Calculated properties

We ran DFT-r2SCAN on a platinum-for-magnesium substitution in ordered Mg0.5Zn0.5O (Pmc21, No. 26) (chemically ordered alloy) and found that its Bader charge of the Pt atom (defect charge +3) is 1.61 e, its Bader charge of the Pt atom (defect charge +2) is 1.40 e, its Bader charge of the Pt atom (defect charge -1) is 0.19 e and its Bader charge of the Pt atom (defect charge -2) is -0.27 e.